Calculated properties

NiAgAl2 (P4/mmm) / hybrid DFT (HSE06) / density of states within about 0.4 eV of the Fermi level 0.195 states/eV per atom
orthorhombic Pb₃STe₃Zn (Amm2) / DFT (PBEsol) / energy of formation -0.35 eV/atom
AuBiO₂, slab model of the (001) surface, ~12 Å thick, indexed on the ordered crystal's axes, outermost Bi replaced by Sb / DFT-LDA / electron affinity 4.08 eV
PrGeSi (Imma) / DFT (PBEsol) / density of states within about 0.2 eV of the Fermi level 2.590 states/eV per atom / spin polarisation near the Fermi level 82.22 % / largest spin moment on one atom 2.017 μB
defect chalcopyrite Al₂HgS₄, neutral point defect V(Al) (site 1 of 2), periodic cell with 35 atoms / GAM / net spin moment of the cell 3.003 μB / largest spin moment on one atom 0.429 μB
tetragonal Au₅GeIn (P4/mmm), point defect Sn(In), 1/4 substitution / DFT (r2SCAN) / lattice constant a 4.382 Å / lattice constant c 6.892 Å / mean distance from the doped site to its 12 nearest neighbours 3.020 Å / change in volume per atom 0.533 %
trigonal CdCl₆IrRb (P312) / OFR2 (remark: doubtful: it includes the strain energy of another functional's geometry) / energy of formation -1.18 eV/atom
Ag₄Cu₅, slab model of the (001) surface, thickness ≈ 12 Å, indexed as {531} in the underlying cubic cell, Rh substituted for the outermost Ag / hybrid DFT (HSE06) / density of states within about 0.2 eV of the Fermi level 0.284 states/eV per atom
tetragonal Al₂CuPtRu₂ (P4/mmm), (110) slab, 4.3 Å thick / PET-MAD-S 1.6 (machine-learned potential) / surface energy 1.93 J/m2
rhombohedral Ga₂MgPt₂Zn₂ (R-3m), point defect Ni(Pt), 1/8 substitution / optB88-vdW (remark: doubtful: it includes the strain energy of another functional's geometry) / substitution energy 1.02 eV
Pt3Al (Pm-3m), Rh substituting for Al, 1 in 8 / DFT-LDA / density of states within about 0.4 eV of the Fermi level 0.800 states/eV per atom
Cs4Cl3Br (I4/mmm), neutral Cl vacancy (site 1 of 2), 32-atom cell / DFT-LDA (remark: doubtful) / net spin moment of the cell 0.500 μB / largest spin moment on one atom 0.073 μB
monoclinic AlCu (P2₁/m), (010) slab, 10.0 Å thick / HSE12 (remark: doubtful: it includes the strain energy of another functional's geometry) / surface energy 1.34 J/m2
trigonal IMnO₆Rb (P312), neutral point defect Hᵢ, periodic cell with 27 atoms / B3LYP / calculated gap between filled and empty levels 1.965 eV / net spin moment of the cell 8 μB / largest spin moment on one atom 2.764 μB
monoclinic Mg₃PdZn (C2/m), (110) slab, 8.7 Å thick / DFT (PBEsol) / surface energy 0.93 J/m2
orthorhombic CdSTe₂Zn₂ (Imm2), (100) slab, 12.6 Å thick / HISS+SOC / electron affinity 3.49 eV
tetragonal MoV₈ (I4/mmm) / PET-MAD-S 1.6 (machine-learned potential) / shear modulus (Hill average) 37.46 GPa / Young's modulus (Hill average) 103.2 GPa / elastic constant C11 218.1 GPa / elastic constant C12 101.5 GPa / elastic constant C13 98.95 GPa / elastic constant C33 221.9 GPa
monoclinic GeLaRh (C2/m), (010) slab, 8.8 Å thick / DFT (r2SCAN) / mean distance to the nearest neighbour 2.516 Å / distance between the film's outermost nuclei 6.837 Å / shortest distance between two atoms 2.420 Å
rhombohedral FeMnNi₂ (R3m) / DFT (r2SCAN) (remark: doubtful) / lowest optical phonon at the zone centre (negative if imaginary) 96.50 cm⁻¹
monoclinic MoS₂Se₂W (C2/m) / SevenNet-l3i5+D3(BJ) (machine-learned potential) / energy of formation -0.80 eV/atom
rhombohedral CdHg₃SSe₃ (R3m) / PBE0-1/3 (remark: doubtful: it includes the strain energy of another functional's geometry) / energy of mixing from CdHg3Se4 and CdHg3S4 in the P-43m structure 4.143 meV/atom
monoclinic Ca₄MoO₁₆SeW₂ (P2) / DFT (PBEsol) / volume 12.6 Å³/atom
triclinic NbS₃, point defect Zr(Nb) (site 1 of 2), 1/8 substitution / r2SCAN+D3(BJ)+SOC (remark: doubtful: it includes the strain energy of another functional's geometry) / substitution energy -1.46 eV
orthorhombic Cu₂Pd₅Sb (Fmmm), neutral point defect Sb(Cu) (site 1 of 2), relative to the pure elements, supercell of 32 atoms / DFT (PBEsol) / defect formation energy -0.85 eV